First-principles data

According to r2SCAN+D3(BJ), Sb$_2$TeSeBr$_2$ (space group No. 6) has a Voigt–Reuss–Hill shear modulus of 12.56 GPa, an E$_{VRH}$ of 31.79 GPa, an energy of mixing ΔE$_{mix}$ (reference states: SbTeBr and SbSeBr, both in space group P3m1) of 3.713 meV atom⁻¹ and a Hill-averaged Poisson ratio of 0.265.